First-principles data

When the reaction O-GaMe2* + MeNH2 → O-GaMe(NHMe)* + CH4 (co-reactant's ligand exchange; following O-H* + GaMe3 → O-GaMe2* + CH4; the grafted Ga is bonded to one O and one OH of the surface) on α-cristobalite SiO2(101) with 4.9 single silanols per nm² (1.63 nm² cell) is calculated with HSE06-D3(BJ)//r2SCAN+rVV10, the lowest unoccupied energy level of the product slab with respect to vacuum, without any gaseous by-product is -1.13 eV.
We ran HSE06-D3(BJ)//r2SCAN+rVV10 on the etch step (*Ge)2(*GeF)GeF + H2O(g) → (*Ge)2(*GeF)Ge(OH) + HF(g) (H2O replacing F) on Ge(100)-(2×1), with one F on each dimer atom (1.28 nm² cell) (remark: its k-points omit Γ, so the gap may be too wide) and found that its vacuum-aligned lowest unoccupied level of the product slab, free of gaseous products is -5.48 eV.